Compound	Symmetry	Case	Theory	Remark	Result
celestine (SrSO$_4$)	-	conduction electrons	HSE06 + SOC	-	thermopower at 900 K for a doping level of 1e+18 cm⁻³ -542 μV/K; thermopower at 900 K for a doping level of 1e+19 cm⁻³ -345 μV/K; thermopower at 900 K for a doping level of 1e+20 cm⁻³ -162 μV/K
SrBiO$_2$(NO$_3$)	No. 8	positive charge carriers (holes)	r²SCAN + SOC	-	thermopower at 900 K for a doping level of 1e+18 cm⁻³ 737 μV/K; thermopower at 900 K for a doping level of 1e+19 cm⁻³ 539 μV/K; thermopower at 900 K for a doping level of 1e+20 cm⁻³ 342 μV/K; thermopower at 900 K for a doping level of 1e+21 cm⁻³ 152 μV/K
CsLiSO$_4$	No. 62	positive charge carriers (holes)	HSE06 + SOC	-	thermopower at 900 K for a doping level of 1e+18 cm⁻³ 843 μV/K; thermopower at 900 K for a doping level of 1e+19 cm⁻³ 645 μV/K; thermopower at 900 K for a doping level of 1e+20 cm⁻³ 447 μV/K; thermopower at 900 K for a doping level of 1e+21 cm⁻³ 250 μV/K
YNiBC	No. 129	positive charge carriers (holes)	HSE06 + SOC	-	thermopower at 900 K for a doping level of 1e+18 cm⁻³ -9 μV/K; thermopower at 900 K for a doping level of 1e+19 cm⁻³ -9 μV/K; thermopower at 900 K for a doping level of 1e+20 cm⁻³ -10 μV/K; thermopower at 900 K for a doping level of 1e+21 cm⁻³ -10 μV/K
ThOS	No. 129	positive charge carriers (holes)	r²SCAN + SOC	-	thermopower at 900 K for a doping level of 1e+18 cm⁻³ 655 μV/K; thermopower at 900 K for a doping level of 1e+19 cm⁻³ 458 μV/K; thermopower at 900 K for a doping level of 1e+20 cm⁻³ 265 μV/K; thermopower at 900 K for a doping level of 1e+21 cm⁻³ 112 μV/K
Cu3POSe3	Cm	holes	r²SCAN + SOC	The undoped crystal's own electrons and holes change the coefficient by 10 μV/K or more up to 10¹⁸ per cm³ at 600 K and up to 10¹⁹ at 900 K, and the second set's often at heavier doping and lower temperature too. Those values, of which some even have their sign reversed, hang on the gap, and on giving electrons and holes the same relaxation time. r2SCAN usually makes a gap too narrow. HSE06 gives these bands a gap of 1.28 eV	thermopower at 900 K for a doping level of 1e+18 cm⁻³ -80 μV/K; thermopower at 900 K for a doping level of 1e+19 cm⁻³ 310 μV/K; thermopower at 900 K for a doping level of 1e+20 cm⁻³ 235 μV/K; thermopower at 900 K for a doping level of 1e+21 cm⁻³ 97 μV/K
Cu$_2$MgSnSe$_4$	No. 111	conduction electrons	HSE06 + SOC	-	thermopower at 900 K for a doping level of 1e+18 cm⁻³ -161 μV/K; thermopower at 900 K for a doping level of 1e+19 cm⁻³ -229 μV/K; thermopower at 900 K for a doping level of 1e+20 cm⁻³ -115 μV/K
B2 SrS	-	positive charge carriers (holes)	r²SCAN + SOC	-	thermopower at 900 K for a doping level of 1e+18 cm⁻³ 697 μV/K; thermopower at 900 K for a doping level of 1e+19 cm⁻³ 499 μV/K; thermopower at 900 K for a doping level of 1e+20 cm⁻³ 305 μV/K; thermopower at 900 K for a doping level of 1e+21 cm⁻³ 145 μV/K
fergusonite TmNbO$_4$	-	positive charge carriers (holes)	r²SCAN + SOC	-	thermopower at 900 K for a doping level of 1e+18 cm⁻³ 812 μV/K; thermopower at 900 K for a doping level of 1e+19 cm⁻³ 614 μV/K; thermopower at 900 K for a doping level of 1e+20 cm⁻³ 417 μV/K; thermopower at 900 K for a doping level of 1e+21 cm⁻³ 228 μV/K
FeSi-type PdGa	-	positive charge carriers (holes)	HSE06 + SOC	-	thermopower at 900 K for a doping level of 1e+18 cm⁻³ 23 μV/K; thermopower at 900 K for a doping level of 1e+19 cm⁻³ 23 μV/K; thermopower at 900 K for a doping level of 1e+20 cm⁻³ 23 μV/K; thermopower at 900 K for a doping level of 1e+21 cm⁻³ 23 μV/K
InTa$_3$O$_9$	No. 11	positive charge carriers (holes)	HSE06 + SOC	-	thermopower at 900 K for a doping level of 1e+18 cm⁻³ 841 μV/K; thermopower at 900 K for a doping level of 1e+19 cm⁻³ 643 μV/K; thermopower at 900 K for a doping level of 1e+20 cm⁻³ 444 μV/K; thermopower at 900 K for a doping level of 1e+21 cm⁻³ 248 μV/K
Sr$_4$Sn$_4$O$_{11}$	No. 6	conduction electrons	r²SCAN + SOC	The undoped crystal's own electrons and holes change the coefficient by 10 μV/K or more up to 10¹⁹ per cm³ at 600 K and up to 10¹⁹ at 900 K, and the second set's often at heavier doping and lower temperature too. Those values hang on the gap, and on giving electrons and holes the same relaxation time. r2SCAN usually makes a gap too narrow. HSE06 gives these bands a gap of 0.64 eV	thermopower at 900 K for a doping level of 1e+18 cm⁻³ -147 μV/K; thermopower at 900 K for a doping level of 1e+19 cm⁻³ -189 μV/K; thermopower at 900 K for a doping level of 1e+20 cm⁻³ -140 μV/K